{"compound": "single adatom of W on the Ta(110) substrate capped with one pseudomorphic Nb layer", "method": "r2SCAN+rVV10", "remark": "the added element's arrangement is assumed", "distance to the nearest Nb atom (at its lowest site) [Å]": 2.43, "height above the clean surface's outermost atom (at its lowest site) [Å]": 1.64, "Bader charge (at its lowest site) [e]": -0.65, "magnitude of its Hirshfeld spin moment (at its lowest site) [μB]": 0.00}